Within transition-state theory on HSE06-D3(BJ)//r2SCAN+rVV10, the reaction O-H* + MoCl5 → O-MoCl4* + HCl at a full inhibitor layer of (dimethylamino)dimethyl(octyl)silane (bound by SiMe2(nOct)(NMe2) + H* → SiC10H23* + C2H7N; 2.8 per nm²), less one molecule per cell, on a-SiO2 with an OH site density of 4.1 sites/nm² (1.45 nm² cell, gas at 10 Pa) (remark: not checked against measurements; one patch of a glass that a learned potential made; the reference layer relaxed to a lower form; the slab has a lower form; with estimated vibrations) is found to have an activation energy of the reaction from the adsorbed state, from the local Arrhenius slope at 400 °C of 0.51 eV, a lg(k/s⁻¹) for the reaction starting from the adsorbed state, 400 °C of 6.8, a log kb (base 10, backward reaction, s⁻¹) at 400 °C of 9.9 and a log10 of the reactive sticking coefficient at 400 °C of -5.2. Within transition-state theory on r2SCAN+rVV10, the reaction Hf(NMe2)4 → C8H23HfN4* + H* (by C-H scission; Hf(NMe2)4 = tetrakis(dimethylamido)hafnium) at a full inhibitor layer of butanethiol (bound by BuSH → C4H9S* + ½ H2; 5.9 per nm²), less one molecule per cell, on clean copper (100) surface (1.01 nm² cell, gas at 10 Pa) (remark: not checked against measurements; a higher saddle may lie on the way; the reference layer relaxed to a lower form; with estimated vibrations) is found to have an activation energy of the reaction from the adsorbed state, from the local Arrhenius slope at 250 °C of 3.08 eV, a lg(A/s⁻¹) for the forward reaction of the adsorbed reactant, T = 250 °C of 9.9, a lg(k/s⁻¹) for the reaction starting from the adsorbed state, 250 °C of -19.7 and a log10 of the reactive sticking coefficient at 250 °C of -33.4. The reaction N-H* + MoOCl4 → N-MoOCl3* + HCl on Si(100)-(2×1):NH2,H (one pair per dimer, NH2 confined to one side of the dimer row) (1.18 nm² cell, gas at 10 Pa) was studied in transition-state theory on r2SCAN+rVV10 (remark: this method missed its lab check on sticking probabilities; an electron probably moves on adsorption; the path was followed in a higher electronic state), where its activation energy of the reaction from the adsorbed state, from the local Arrhenius slope at 250 °C equals 0.66 eV, its lg(A/s⁻¹) for the forward reaction of the adsorbed reactant, T = 250 °C equals 11.4 and its lg(k/s⁻¹) for the reaction starting from the adsorbed state, 250 °C equals 5.0. Within transition-state theory on r2SCAN+rVV10, the reaction HfCl4 → HfCl4* (between the inhibitors) at a full inhibitor layer of 3-hexyne (bound by hexyne → C6H9* + ½ H2; 3.2 per nm²), less one molecule per cell, on bare TaN(100) (cubic, distorted) (1.54 nm² cell, gas at 10 Pa) (remark: not checked against measurements; from a constrained structure, not a true saddle; its electronic state is in doubt; the ideal slab's distortion is peculiar to this cell; the top may be a constrained point on the way into the layer; with estimated vibrations) is found to have an activation energy of the reaction from the adsorbed state, from the local Arrhenius slope at 250 °C of 0.67 eV, a lg(A/s⁻¹) for the forward reaction of the adsorbed reactant, T = 250 °C of 13.5, a lg(k/s⁻¹) for the reaction starting from the adsorbed state, 250 °C of 7.1, a log kb (base 10, backward reaction, s⁻¹) at 250 °C of -13.9 and a log10 of the reactive sticking coefficient at 250 °C of -0.4. The reaction HfCp2Cl2 → C10H9Cl2Hf* + H* (by C-H scission; HfCp2Cl2 = dichlorobis(cyclopentadienyl)hafnium) at a full inhibitor layer of butanethiol (bound by BuSH → C4H9S* + ½ H2; 6.1 per nm²), less one molecule per cell, on clean tungsten (110) surface (1.48 nm² cell, gas at 10 Pa) was studied in transition-state theory on rev-vdW-DF2//r2SCAN+rVV10 (remark: not checked against measurements; the inhibitors move aside, over an unknown barrier; the reference layer relaxed to a lower form; with estimated vibrations), where its activation energy of the reaction from the adsorbed state, from the local Arrhenius slope at 250 °C equals 2.62 eV, its lg(k/s⁻¹) for the reaction starting from the adsorbed state, 250 °C equals -13.2, its log kb (base 10, backward reaction, s⁻¹) at 250 °C equals 5.4 and its log10 of the reactive sticking coefficient at 250 °C equals -26.6. Within transition-state theory on rev-vdW-DF2//r2SCAN+rVV10, the reaction Ru(EtCp)2 → C14H17Ru* + H* (by C-H scission; Ru(EtCp)2 = bis(ethylcyclopentadienyl)ruthenium) at a full inhibitor layer of acetone (bound by acetone → C3H5O* + ½ H2; 4.4 per nm²) on bare Ru(0001) (1.57 nm² cell, gas at 10 Pa) (remark: not checked against measurements; a spectator ligand has slipped on or left its metal; an unconfirmed saddle; the inhibitors move aside, over an unknown barrier; with estimated vibrations) is found to have an activation energy of the reaction from the adsorbed state, from the local Arrhenius slope at 250 °C of 2.71 eV, a lg(k/s⁻¹) for the reaction starting from the adsorbed state, 250 °C of -13.2, a log kb (base 10, backward reaction, s⁻¹) at 250 °C of -0.5 and a log10 of the reactive sticking coefficient at 250 °C of -25.9. Within transition-state theory on HSE06-D3(BJ)//r2SCAN+rVV10, the reaction O-H* + HfCl4 → O-HfCl3* + HCl at a full inhibitor layer of (dimethylamino)trimethylsilane (bound by SiMe3(NMe2) + H* → SiC3H9* + C2H7N; 3.1 per nm²), less one molecule per cell, on hydroxylated m-HfO2(-111) (2.3 terminal OH/nm², 2.3 bridging OH/nm²) (1.31 nm² cell, gas at 10 Pa) (remark: not checked against measurements; from a constrained structure, not a true saddle; the reference layer relaxed to a lower form; with estimated vibrations) is found to have an activation energy of the reaction from the adsorbed state, from the local Arrhenius slope at 250 °C of 1.46 eV, a lg(k/s⁻¹) for the reaction starting from the adsorbed state, 250 °C of -0.3 and a log10 of the reactive sticking coefficient at 250 °C of 0.0. The reaction [C4H9S]* + CCTBA → [C4H9S]Co2(CO)5(C6H10)* + CO (CCTBA = dicobalt hexacarbonyl tert-butylacetylene) at a full inhibitor layer of butanethiol (bound by BuSH → C4H9S* + ½ H2; 5.6 per nm²) on bare TiN(100) (1.78 nm² cell, gas at 10 Pa) was studied in transition-state theory on r2SCAN+rVV10 (remark: not checked against measurements; from a constrained structure, not a true saddle; its electronic state is in doubt; the reference layer relaxed to a lower form; with estimated vibrations), where its activation energy of the reaction from the adsorbed state, from the local Arrhenius slope at 250 °C equals 6.24 eV, its lg(A/s⁻¹) for the forward reaction of the adsorbed reactant, T = 250 °C equals 12.9 and its lg(k/s⁻¹) for the reaction starting from the adsorbed state, 250 °C equals -47.2. The reaction Co(C5H5)* + H2 → CoH* + CpH on amorphous Si3N4 with 4.3 NH2 and 4.3 NH per nm², carrying the product of N-H* + CoCp2 → N-Co(C5H5)* + CpH (1.16 nm² cell, gas at 10 Pa) was studied in transition-state theory on r2SCAN+rVV10 (remark: not checked against measurements; a bond of the adsorbed molecule is much longer than in the gas; includes a rearrangement of the surface; its edge-sharing tetrahedra may be unusually reactive; one patch of a glass that a learned potential made; the precursor's own reaction is doubtful; the reference surface relaxed to a lower form; the slab has a lower form), where its activation energy of the reaction from the adsorbed state, from the local Arrhenius slope at 250 °C equals 0.68 eV, its lg(A/s⁻¹) for the forward reaction of the adsorbed reactant, T = 250 °C equals 13.3 and its lg(k/s⁻¹) for the reaction starting from the adsorbed state, 250 °C equals 6.7. The reaction MoO2Cl2 → MoOCl2* + O* at a full inhibitor layer of (dimethylamino)dimethyl(octyl)silane (bound by SiMe2(nOct)(NMe2) → SiC12H28N* + ½ H2; 2.6 per nm²) on clean molybdenum (110) surface (1.54 nm² cell, gas at 10 Pa) was studied in transition-state theory on r2SCAN+rVV10 (remark: not checked against measurements; from a constrained structure, not a true saddle; the adsorbed precursor is ionized, so this holds only at about one per cell; the top may be a constrained point on the way into the layer; with estimated vibrations), where its activation energy of the reaction from the adsorbed state, from the local Arrhenius slope at 400 °C equals 0.77 eV, its lg(A/s⁻¹) for the forward reaction of the adsorbed reactant, T = 400 °C equals 11.8 and its lg(k/s⁻¹) for the reaction starting from the adsorbed state, 400 °C equals 6.1. Within transition-state theory on optB88-vdW//r2SCAN+rVV10, the reaction Mo(PhEt)* + H2 → Mo(H2)* + PhEt (with the co-reactant's H-H bond parted) on AlN(0001), with NH2 on three in four of the top Al atoms and NH3 on the rest, carrying the product of Mo(PhEt)2 → Mo(PhEt)* + PhEt (1.00 nm² cell, gas at 10 Pa) (remark: not checked against measurements; a lower path may exist; from a constrained structure, not a true saddle; its electronic state is in doubt; the polar slab has an unscreened field; the precursor's own reaction is doubtful; with estimated vibrations) is found to have an activation energy of the reaction from the adsorbed state, from the local Arrhenius slope at 250 °C of 1.16 eV, a lg(k/s⁻¹) for the reaction starting from the adsorbed state, 250 °C of 0.5 and a log10 of the reactive sticking coefficient at 250 °C of -15.8. Within transition-state theory on r2SCAN+rVV10, the reaction Ru(cymene)(chd) → Ru(chd)* + cymene* (Ru(cymene)(chd) = (1,3-cyclohexadiene)(p-cymene)ruthenium) on clean platinum (111) surface (1.07 nm² cell, gas at 10 Pa) (remark: this method missed its lab check on sticking probabilities; crowded by its periodic images; from a constrained structure, not a true saddle; its electronic state is in doubt; the adsorbed molecule has a nearly broken bond; with estimated vibrations) is found to have an activation energy of the reaction from the adsorbed state, from the local Arrhenius slope at 250 °C of 0.56 eV, a lg(A/s⁻¹) for the forward reaction of the adsorbed reactant, T = 250 °C of 12.6, a lg(k/s⁻¹) for the reaction starting from the adsorbed state, 250 °C of 7.2 and a log10 of the forward turnover frequency in s⁻¹ at 250 °C, neglecting the reverse reaction of 4.1.